Within r²SCAN, FePt8Cu2 (C2/m, monoclinic) is found to have an absolute value of the spin moment μ_S at the Fe site (SOC included) of 3.50 μB and an absolute value of the spin moment μ_S at the Pt site (SOC included) of 0.13 μB.
Within r2SCAN+rVV10, PbOsBr6 (C2/c, monoclinic) is found to have an absolute value of the spin moment μ_S at the Os site (SOC included) of 1.06 μB.
Within r2SCAN+U+rVV10, TlCoVCl6 (C2, monoclinic) is found to have an absolute value of the spin moment μ_S at the Co site (SOC included) of 2.66 μB and an absolute value of the spin moment μ_S at the V site (SOC included) of 1.75 μB.
Within r2SCAN+rVV10, Rb4PuO4 (C2/m, monoclinic) is found to have an absolute value of the spin moment μ_S at the Pu site (SOC included) of 2.53 μB.
FeRh2Ir2 (Immm, orthorhombic) was studied in r²SCAN, where its absolute value of the spin moment μ_S at the Fe site (SOC included) equals 3.07 μB and its absolute value of the spin moment μ_S at the Rh site (SOC included) equals 0.20 μB.
Within r²SCAN, MnAu6Ga2 (C2/c, monoclinic) is found to have an absolute value of the spin moment μ_S at the Mn site (SOC included) of 4.22 μB and a total spin mag. moment incl. SO coupling of 4.33 μB per formula unit.
Within r²SCAN, FeNi2Ir (Pmmn, orthorhombic) is found to have an absolute value of the spin moment μ_S at the Fe site (SOC included) of 3.16 μB, an absolute value of the spin moment μ_S at the Ni site (SOC included) of 0.84 μB, an absolute value of the spin moment μ_S at the Ir site (SOC included) of 0.73 μB and a total spin mag. moment incl. SO coupling of 5.31 μB per formula unit.
Within r2SCAN+U, UV2O6 (P42/mnm, tetragonal) is found to have an absolute value of the spin moment μ_S at the U site (SOC included) of 0.29 μB, an absolute value of the spin moment μ_S at the V site (SOC included) of 1.47 μB and a total spin mag. moment incl. SO coupling of 3.97 μB per formula unit.
UBi (R-3m) was studied in r2SCAN+rVV10, where its absolute value of the spin moment μ_S at the U site (SOC included) equals 2.58 μB and its total spin mag. moment incl. SO coupling equals 2.83 μB per formula unit.
Within r²SCAN, AgTeO4 (Cccm) is found to have an absolute value of the spin moment μ_S at the Ag site (SOC included) of 0.32 μB.
Within r2SCAN+U, Fr2WF7 (C2/c, monoclinic) is found to have an absolute value of the spin moment μ_S at the W site (SOC included) of 0.46 μB and a total spin mag. moment incl. SO coupling of 0.98 μB per formula unit.
Co2PdPtSi2 (P4mm, tetragonal) was studied in r²SCAN, where its absolute value of the spin moment μ_S at the Co site (SOC included) equals 0.28 μB and its total spin mag. moment incl. SO coupling equals 0.52 μB per formula unit.
BiNpCl6 (R-3, rhombohedral) was studied in r2SCAN+rVV10, where its absolute value of the spin moment μ_S at the Np site (SOC included) equals 3.51 μB and its total spin mag. moment incl. SO coupling equals 3.85 μB per formula unit.
In2UBr4F2 (C2/m, monoclinic) was studied in r2SCAN+rVV10, where its absolute value of the spin moment μ_S at the U site (SOC included) equals 1.48 μB and its total spin mag. moment incl. SO coupling equals 1.90 μB per formula unit.
VFe2Ir (P4/mmm, tetragonal) was studied in r²SCAN, where its absolute value of the spin moment μ_S at the V site (SOC included) equals 1.62 μB, its absolute value of the spin moment μ_S at the Fe site (SOC included) equals 2.70 μB, its absolute value of the spin moment μ_S at the Ir site (SOC included) equals 0.32 μB and its total spin mag. moment incl. SO coupling equals 3.67 μB per formula unit.
Within r²SCAN, Li8SbS6 (R-3, rhombohedral) is found to have an absolute value of the spin moment μ_S at the Sb site (SOC included) of 0.15 μB.
Within r2SCAN+rVV10, plutonium tetrachloride (PuCl4) (P2/c, monoclinic) is found to have an absolute value of the spin moment μ_S at the Pu site (SOC included) of 3.61 μB and a total spin mag. moment incl. SO coupling of 3.84 μB per formula unit.
Tl3La3NpS8 (R-3m) was studied in r2SCAN+rVV10, where its absolute value of the spin moment μ_S at the Np site (SOC included) equals 2.78 μB.
Within r²SCAN, Gd2MgPtO6 (P21/c, monoclinic) is found to have an absolute value of the spin moment μ_S at the Gd site (SOC included) of 6.82 μB.
LiMnPa2Se6 (R3, rhombohedral) was studied in r2SCAN+rVV10, where its absolute value of the spin moment μ_S at the Mn site (SOC included) equals 4.33 μB.
NiPd12Bi3 (P4/mmm, tetragonal) was studied in r²SCAN, where its absolute value of the spin moment μ_S at the Ni site (SOC included) equals 1.17 μB.
Within r²SCAN, Ni6PtGa (P-6m2, hexagonal) is found to have an absolute value of the spin moment μ_S at the Ni site (SOC included) of 0.58 μB, an absolute value of the spin moment μ_S at the Pt site (SOC included) of 0.32 μB and a total spin mag. moment incl. SO coupling of 3.43 μB per formula unit.
Within r2SCAN+U+rVV10, Fr2CuMoCl6 (Fm-3m, cubic) is found to have an absolute value of the spin moment μ_S at the Mo site (SOC included) of 2.23 μB.
HfZrCo2 (P4/mmm, tetragonal) was studied in r²SCAN, where its absolute value of the spin moment μ_S at the Hf site (SOC included) equals 0.19 μB, its absolute value of the spin moment μ_S at the Zr site (SOC included) equals 0.20 μB, its absolute value of the spin moment μ_S at the Co site (SOC included) equals 1.46 μB and its total spin mag. moment incl. SO coupling equals 1.96 μB per formula unit.